Formula; Space group; System; measured; Functional; Remark; Result
orthorhombic W3Ni2Al4; C222; -; -; PBEsol; -; "unit cell dimension a 4.717 angstrom; unit cell dimension b 8.053 angstrom; lattice parameter c 6.669 angstrom; ρ_calc 10.19 g cm⁻³; mean nearest-neighbour distance 2.532 angstrom; min. W–1NN distance 2.500 angstrom"
trigonal ordered In0.5Al0.5BN2; P3m1; -; -; PBEsol; -; "ρ_calc 4.943 g cm⁻³; mean nearest-neighbour distance 1.695 angstrom; unit cell dimension a 2.930 angstrom; lattice parameter c 19.84 angstrom; ⟨dNN⟩ (In site, 4-fold coordination) 2.054 angstrom"
1T-HfSe2; P-3m1; -3% biaxial strain in the (0001) plane, other dimensions held; -; LDA; without LO-TO splitting; highest phonon wavenumber at q = 0 (without LO–TO splitting) 233 cm^-1
Au3TaS2Te2; Cmm2; -; -; r2SCAN; -; "unit cell dimension a 8.382 angstrom; unit cell dimension b 8.917 angstrom; lattice parameter c 6.073 angstrom; ρ_calc 7.984 g cm⁻³; mean nearest-neighbour distance 2.493 angstrom; min. Te–1NN distance 2.680 angstrom"
K2NaCl3; P-3m1; -0.75% biaxial strain in the (0001) plane; -; PBEsol; without LO-TO splitting; highest phonon wavenumber at q = 0 (without LO–TO splitting) 204 cm^-1
AuBr; -; sheet, +3% uniaxial strain in its plane, at right angles to a shortest lattice vector; -; WC; -; E_vac − E_CBM 3.24 eV
Hg2PCl; P3m1; -; -; LDA; -; average volume per atom 26.7 Å³ per atom
27R-SiC; -; -; SiC (2H, P63mc): band gap 3.2 eV; GFN1-xTB (tight binding); -; computed band gap Eg 2.33 eV
orthorhombic LiSrEuPb3; Fmmm; -; -; PBE+U; -; net magnetic moment μ 1.19 μ_B/atom
cubic GaSn3; Fm-3m; -; -; LDA; -; average volume per atom 23.9 Å³ per atom
tetragonal Ba3SnS5; I4/mcm; -; -; revPBE; -; computed band gap Eg 1.69 eV
orthorhombic HfWRu2; Pmmm; -; -; LAK; -; "electronic density of states near the Fermi level (within about 0.2 eV) 0.869 states/eV per atom; average vF 4.256 10⁵ m/s"
orthorhombic ordered K0.5Na0.5BiHf2O6; Pmm2; +0.5% biaxial strain in the (100) plane; -; PBEsol; -; "unit cell dimension a 5.707 angstrom; unit cell dimension b 8.249 angstrom; lattice parameter c 5.919 angstrom; ρ_calc 8.260 g cm⁻³; mean nearest-neighbour distance 2.105 angstrom; min. O–1NN distance 2.008 angstrom"
rhombohedral Sn2BiTaO6; R-3; -; -; PBEsol; -; effective mass of electrons 1.12 m_e
cubic Mg2OsH6; Fm-3m; -1% biaxial strain in the (111) plane; -; PBEsol; without LO-TO splitting; highest phonon wavenumber at q = 0 (without LO–TO splitting) 2104 cm^-1
hexagonal W3PtS8; P-6m2; -; -; LDA; -; electronic density of states near the Fermi level (within about 0.4 eV) 0.247 states/eV per atom
rhombohedral LiVF3; R-3; -4.5% biaxial strain in the (0001) plane, other dimensions held; -; WC; -; max. atomic spin moment ms 1.985 Bohr magnetons
monoclinic YScTa2O8; P2; -0.75% biaxial strain in the (010) plane; -; PET-OMat-S (machine-learned potential); -; "total energy per atom referenced to zero strain 1.335 meV per atom; ⟨σ∥⟩ (tension positive) -2.285 GPa"
ordered ZrPCl0.5Br0.5; -; 2D sheet, +1% biaxial strain in its plane; -; PBEsol; -; "mean nearest-neighbour distance 2.640 angstrom; vertical distance between the top and bottom atoms 7.337 angstrom; min. Br–1NN distance 2.862 angstrom; longest Br bond length in the first coordination shell 2.862 angstrom"
tetragonal Ba2ScNbO6; P4/mmm; +1% uniaxial strain along [110], other dimensions held; -; PBE; -; computed direct band gap 0.715 eV
Al2PAs; R3m; -3% uniaxial strain along [0001]; -; GFN1-xTB (tight binding); -; "total energy per atom referenced to zero strain 6.796 meV per atom; σ (uniaxial, tension positive) -3.356 GPa"
monoclinic ordered Sn0.4Si0.6; Cm; +1% biaxial strain in the (001) plane; -; PBEsol; -; "electronic density of states near the Fermi level (within about 0.2 eV) 0.065 states/eV per atom; total energy per atom referenced to zero strain 1.876 meV per atom; ⟨σ∥⟩ (tension positive) 1.207 GPa"
trigonal Hf2ZrSe6; P-3m1; -1.2% biaxial strain in the (0001) plane; -; PET-OMat-S+D3(BJ) (machine-learned potential); -; average volume per atom 23.9 Å³ per atom
tetragonal ordered Al0.5Ga0.5N; P4/mmm; -; -; r2SCAN; -; static k value 29.2